When Na on In's site in bixbyite In2O3 [Ia-3] (charge 0, on the In site with 6 O at 2.13 to 2.23 Å, atom: O with 1 O at 1.51 Å, 1 Na at 2.22 Å and 2 In at 2.29 to 2.32 Å, 2.2 Å from the defect) is calculated with HSE06 ΔSCF on r²SCAN geometries (remark: such values missed their lab check), the O 1s binding energy shift with respect to the pristine bulk is 1.95 eV.
When Be<sub>Si</sub> in alpha-quartz silicon dioxide [P3<sub>2</sub>21] (charge -2, atom: O with 1 Si at 1.55 Å and 1 Be at 1.64 Å, 1.6 Å from the defect) is calculated with r²SCAN ΔSCF (remark: such values missed their lab check), the O 1s binding energy shift with respect to the pristine bulk is -4.37 eV, the initial-state component of the oxygen 1s XPS chemical shift, referenced to the defect-free host is -4.11 eV and the final-state term of the O 1s CLS (referenced to the defect-free bulk) is -0.26 eV.
We ran HSE06 ΔSCF on r²SCAN geometries on Si on Ga's site next to a vacancy of In in InGaZnO4 [P2/m] (Ga and Zn ordered in rows, charge -2, on the In site with 6 O at 2.15 to 2.21 Å, atom: O with 1 Si at 1.65 Å and 2 Zn at 2.04 to 2.05 Å, 1.7 Å from the defect) (remark: such values missed their lab check) and found that its O 1s BE shift referenced to the same crystallographic site in the pristine host is 0.17 eV and its O 1s BE shift referenced to the mean over O sites in the pristine host is 0.24 eV.
We ran r²SCAN ΔSCF on Si<sub>Y</sub> in cubic yttrium(III) oxide (charge -1, on the Y site with 6 O at 2.25 to 2.33 Å, atom: O with 1 Si at 1.70 Å and 3 Y at 2.40 to 2.47 Å, 1.7 Å from the defect) (remark: such values missed their lab check) and found that its O 1s binding energy shift with respect to the pristine bulk is 0.72 eV, its initial-state component of the oxygen 1s XPS chemical shift, referenced to the defect-free host is 0.56 eV and its final-state term of the O 1s CLS (referenced to the defect-free bulk) is 0.16 eV.
When an O atom (bonded to 2 Si at 1.61 Å with an angle of 160°; 3.1 Å from the defect's centre; 4.1 Å into the amorphous SiO2 from the interface at the Si face (0001) of 4H-SiC) at a C dangling bond (backed by three Si, a C adatom over a second-layer C) with added F (charge 0; 1.1 Å into the amorphous SiO2 from the interface at the Si face (0001) of 4H-SiC) in a stack of SiO<sub>2</sub>/4H-SiC (polar faces) is calculated with r²SCAN ΔSCF on HSE06 geometries (remark: atoms' shifts narrowly missed their lab check; one small model of the interface), the O 1s BE shift (reference: mean peak position inside the amorphous SiO<sub>2</sub>, defect absent) is -0.36 eV.
We ran PBEsol ΔSCF on r²SCAN+rVV10 geometries on an O atom (bonded to 3 Al of the surface) of the adsorbed product of the step MoO2Cl2 → MoOCl2* + O* on clean Al(111) surface (coverage = 0.91/nm2) (remark: not checked against measurements; the product may have lower forms) and found that its ΔE<sub>B</sub>(O 1s) relative to Mo-bonded O in MoO<sub>2</sub>Cl<sub>2</sub> gas with the surface's pre-adsorption work function added is -3.21 eV.
When an O atom (neighbours Zn at 1.83 Å (which has 3 O), Ga at 1.93 Å (5 O), In at 2.07 Å (5 O); 2.55 Å from the defect) at interstitial H (charge -1; as H on metal; nearest metals Zn at 1.7 Å, Ga at 1.8 Å, In at 2.6 Å, Ga at 3.2 Å and Zn at 3.2 Å) in amorphous In-Ga-Zn oxide (In:Ga:Zn = 3:1:2) is calculated with LAK ΔSCF on r²SCAN geometries (remark: not checked against measurements; a learned potential made the glass; usually not the lowest form at this charge; without the cell's charged background, about 0.2 eV higher per unit of positive charge), the XPS chemical shift ΔE<sub>b</sub> of the O 1s level relative to its mean in the defect-free film is -0.68 eV.
We ran r²SCAN ΔSCF on an O atom (neighbours Ga at 1.88 Å (which has 4 O), In at 2.13 Å (5 O), In at 2.20 Å (5 O), In at 2.59 Å (4 O); 2.74 Å from the defect) at an O vacancy (charge 0; the missing O was bonded to 2 In and 1 Zn; nearest metals In at 2.0 Å, Zn at 2.1 Å, In at 2.6 Å, In at 2.7 Å and Ga at 3.4 Å) in a-In–Ga–Zn–O with cation ratio In:Ga:Zn = 3:1:1 (remark: not checked against measurements; a learned potential made the glass; it may ionize in a larger cell) and found that its XPS chemical shift ΔE<sub>b</sub> of the O 1s level relative to its mean in the defect-free film is 0.83 eV.